At the PBEsol + Boltzmann transport with a constant mean free path level, Rh2Ge (No. 62) (r2SCAN-relaxed structure, b < a < c) (remark: the same calculation in r2SCAN missed its lab check) shows a 1/(e·abs(mean RH)) at 295 K of 5.36 ×10²² cm⁻³ and a μH(295 K) per nm of mean free path of 0.823 cm2/V·s.
According to LAK + Boltzmann transport with a constant mean free path, Ta5Sb4 (No. 87) (r2SCAN-relaxed structure) (remark: the same calculation in r2SCAN missed its lab check) has a 1/(e·abs(mean RH)) at 295 K of 1.47 ×10²² cm⁻³ and a μH(295 K) per nm of mean free path of 1.64 cm2/V·s.
At the LAK + Boltzmann transport with a constant mean free path level, Nb7P4 (No. 12) (r2SCAN-optimized geometry with lattice parameters b < c < a) (remark: the same calculation in r2SCAN missed its lab check) shows a 1/(e·abs(mean RH)) at 295 K of 2.46 ×10²² cm⁻³ and a μH(295 K) per nm of mean free path of 1.19 cm2/V·s.
According to PBEsol + Boltzmann transport with a constant mean free path, ZrCuGeAs (No. 129) (r2SCAN-relaxed structure) (remark: the same calculation in r2SCAN missed its lab check; so anisotropic that a polycrystal's value can lie far from the mean) has a 1/(e·abs(mean RH)) at 295 K of 0.482 ×10²² cm⁻³ and a μH(295 K) per nm of mean free path of 3.63 cm2/V·s.
At the r2SCAN + Boltzmann transport with a constant mean free path level, ZrMoGe (No. 62) (r2SCAN-relaxed structure, b < a < c) (remark: this method missed its lab check; the bands' parts of the mean Hall coefficient nearly cancel, so unequal scattering could change even its sign) shows a 1/(e·abs(mean RH)) at 295 K of 6.23 ×10²² cm⁻³ and a μH(295 K) per nm of mean free path of 0.446 cm2/V·s.
At the r2SCAN+SOC + Boltzmann transport with a constant mean free path level, Ni8Bi8SI (No. 75) (r2SCAN-relaxed structure) (remark: the same calculation in r2SCAN missed its lab check; so anisotropic that a polycrystal's value can lie far from the mean) shows a 1/(e·abs(mean RH)) at 295 K of 0.937 ×10²² cm⁻³ and a μH(295 K) per nm of mean free path of 2.18 cm2/V·s.
At the r2SCAN+SOC + Boltzmann transport with a constant mean free path level, costibite (CoSbS) (structure optimized with r2SCAN, axes chosen so that c > b > a) (remark: the same calculation in r2SCAN missed its lab check; its Fermi surface is small, so slight doping could change this greatly; it has a gap, or nearly one, in some functional, so may be no metal) shows a 1/(e·abs(mean RH)) at 295 K of 0.0684 ×10²² cm⁻³ and a μH(295 K) per nm of mean free path of 1.71 cm2/V·s.
According to PBEsol + Boltzmann transport with a constant mean free path, LaCu2Sn2 (P4/nmm) (r2SCAN structure) (remark: the same calculation in r2SCAN missed its lab check) has a 1/(e·abs(mean RH)) at 295 K of 1.97 ×10²² cm⁻³ and a μH(295 K) per nm of mean free path of 1.84 cm2/V·s.
At the r2SCAN + Boltzmann transport with a constant mean free path level, ψ-Au3In2 (r2SCAN-relaxed structure) (remark: this method missed its lab check; the lattice has imaginary phonons at 295 K in one or more functionals; the bands' parts of the mean Hall coefficient nearly cancel, so unequal scattering could change even its sign) shows a 1/(e·abs(mean RH)) at 295 K of 9.98 ×10²² cm⁻³ and a μH(295 K) per nm of mean free path of 0.486 cm2/V·s.
At the HSE06 + Boltzmann transport with a constant mean free path level, HfSb (No. 63) (structure optimized with r2SCAN, axes chosen so that c > b > a) (remark: the same calculation in r2SCAN missed its lab check; the mean Hall coefficient's sign depends on the scattering that is assumed) shows a 1/(e·abs(mean RH)) at 295 K of 1.63 ×10²² cm⁻³ and a μH(295 K) per nm of mean free path of 1.35 cm2/V·s.
According to LAK + Boltzmann transport with a constant mean free path, ZrTiTe4 (P2/m) (r2SCAN structure, axes b < c < a) (remark: the same calculation in r2SCAN missed its lab check; without dispersion, so weakly bound layers or chains may lie too far apart; so anisotropic that a polycrystal's value can lie far from the mean) has a 1/(e·abs(mean RH)) at 295 K of 0.166 ×10²² cm⁻³ and a μH(295 K) per nm of mean free path of 6.31 cm2/V·s.
According to PBEsol + Boltzmann transport with a constant mean free path, LiZnGe (No. 187) (r2SCAN-relaxed structure) (remark: the same calculation in r2SCAN missed its lab check; so anisotropic that a polycrystal's value can lie far from the mean) has a 1/(e·abs(mean RH)) at 295 K of 0.743 ×10²² cm⁻³ and a μH(295 K) per nm of mean free path of 3.37 cm2/V·s.
According to HSE06 + Boltzmann transport with a constant mean free path, Sr2PbGe2 (No. 65) (DFT-r2SCAN optimised structure, a0 < c0 < b0) (remark: the same calculation in r2SCAN missed its lab check) has a 1/(e·abs(mean RH)) at 295 K of 1.84 ×10²² cm⁻³ and a μH(295 K) per nm of mean free path of 1.44 cm2/V·s.
At the r2SCAN+SOC + Boltzmann transport with a constant mean free path level, YIr2Si2 (I4/mmm) (r2SCAN structure) (remark: the same calculation in r2SCAN missed its lab check) shows a 1/(e·abs(mean RH)) at 295 K of 1.74 ×10²² cm⁻³ and a μH(295 K) per nm of mean free path of 2.08 cm2/V·s.
According to HSE06 + Boltzmann transport with a constant mean free path, YOsB4 (Pbam) (r2SCAN structure, axes c < a < b) (remark: the same calculation in r2SCAN missed its lab check) has a 1/(e·abs(mean RH)) at 295 K of 0.647 ×10²² cm⁻³ and a μH(295 K) per nm of mean free path of 2.84 cm2/V·s.
According to r2SCAN + Boltzmann transport with a constant mean free path, D022 Al3Ti (No. 139) (r2SCAN-relaxed structure) (remark: this method missed its lab check) has a 1/(e·abs(mean RH)) at 295 K of 2.79 ×10²² cm⁻³ and a μH(295 K) per nm of mean free path of 1.56 cm2/V·s.